Simulation summary

Formula; Case; Method; Result
gaseous SnH2(NH2); name: amidodihydridotin; ωB97M-V//ωB97X-D3(BJ); "tin 5p content of the orbital vacated by vertical electron removal 51 %; nitrogen 2p content of the orbital vacated by vertical electron removal 18 %; tin 5s content of the orbital vacated by vertical electron removal 15 %; hydrogen 1s content of the orbital vacated by vertical electron removal 12 %; root-mean-square radius of the orbital emptied on vertical ionisation 1.9 angstrom"
gaseous SnH2Br; name: bromodihydridotin; ωB97M-V//ωB97X-D3(BJ); "tin 5p content of the orbital vacated by vertical electron removal 54 %; bromine 4p content of the orbital vacated by vertical electron removal 15 %; tin 5s content of the orbital vacated by vertical electron removal 15 %; hydrogen 1s content of the orbital vacated by vertical electron removal 12 %; root-mean-square radius of the orbital emptied on vertical ionisation 1.9 angstrom"
gaseous Sn(allyl); name: (allyl)tin; ωB97M-V//ωB97X-D3(BJ); "tin 5p content of the orbital vacated by vertical electron removal 89 %; carbon 2p content of the orbital vacated by vertical electron removal 6 %; root-mean-square radius of the orbital emptied on vertical ionisation 1.9 angstrom"
gaseous SnEt3; name: triethyltin; ωB97M-V//ωB97X-D3(BJ); "tin 5p content of the orbital vacated by vertical electron removal 62 %; carbon 2p content of the orbital vacated by vertical electron removal 16 %; tin 5s content of the orbital vacated by vertical electron removal 12 %; hydrogen 1s content of the orbital vacated by vertical electron removal 6 %; root-mean-square radius of the orbital emptied on vertical ionisation 2.0 angstrom"